Simulation summary

| Formula | Symmetry | System | Method | Remark | Result |
|---|---|---|---|---|---|
| monoclinic HfO2 | P21/c | Co on Hf's site, charge -2, spin 3/2, about C1 symmetry, nucleus: O with 2 Hf at 1.98 to 2.00 Å and 1 Co at 2.16 Å, 2.16 Å from the atom with the most spin | HSE06 | - | atomic p spin population ρp (PAW sphere) 0.031 electrons |
| hafnon (HfSiO₄) | - | F dopant on an O site, charge 0, spin 1/2, about Cs symmetry, nucleus: O with 1 Si at 1.64 Å and 2 Hf at 2.10 to 2.29 Å, 2.85 Å from the atom with the most spin, mean of 2 alike | r2SCAN on HSE06 geometries | this charge is never the stable one; the sign means little, as η is near 1 | electric quadrupole interaction constant eQV_zz/h of O-17 -2.57 MHz |
| gaseous GeCl(NMe2)2 | - | name: chlorobis(dimethylamido)germanium | binary-encounter-Bethe (BEB) theory on Hartree-Fock orbitals with an ωB97M-V threshold | not checked against measurements; its ionization threshold is unsure | total electron ionization cross section at 8 eV 0.0344 Å²; total electron ionization cross section at 10 eV 0.338 Å²; total electron ionization cross section at 12 eV 1.01 Å²; total electron ionization cross section at 15 eV 2.89 Å²; total electron ionization cross section at 20 eV 7.47 Å²; total electron ionization cross section at 30 eV 14.4 Å² |
| anatase TiO₂:Sn (2 Sn_Ti per 8 f.u.) | - | one quasi-random arrangement, no external stress, C2/m space group, axes of the anatase parent cell with a ≤ b, single-domain fixed-cell response at 0 K | LDA | the same calculation in r2SCAN+rVV10 missed its lab check | avg. static dielectric constant κ 34.8; static dielectric tensor component εaa 47.4; static relative permittivity along the b axis 37.6; c-axis static dielectric constant 19.2 |